DFT results

Compound; Case; Theory; Remark; Result
O vacancy with added N near the amorphous Al₂O₃/amorphous InGaZnO₄ interface; 2.5 Å into the a-InGaZnO₄ from interface 2; r2SCAN; "one site in one model; the glass itself may hold the carrier; includes a wider rearrangement of the stack; an unsure charge correction; the same calculation in HSE06 missed its lab check"; thermodynamic charge-state transition energy (+3/+2) measured from the valence band top of amorphous InGaZnO₄ 0.71 eV
Mg on Ga's site with added H near the interface of amorphous SiO2 on amorphous InGaZnO4 (model 2); 3.9 Å into the amorphous InGaZnO4 from interface 1; HSE06; "one site in one model; a metastable level; this method missed its lab check"; thermodynamic charge-state transition energy (+2/+1) measured from the valence band top of amorphous InGaZnO₄ 1.57 eV
Sn_Ga with added H near the a-HfO₂/a-InGaZnO₄ interface; 6.2 Å into the a-InGaZnO₄ from interface 1; HISS; "one site in one model; one charge is only metastable; the glass itself may hold the carrier; the same calculation in HSE06 missed its lab check"; "thermodynamic charge-state transition energy (+2/+1) measured from the valence band top of amorphous InGaZnO₄ 4.42 eV; thermodynamic charge-state transition energy (+2/0) measured from the valence band top of amorphous InGaZnO₄ 3.62 eV"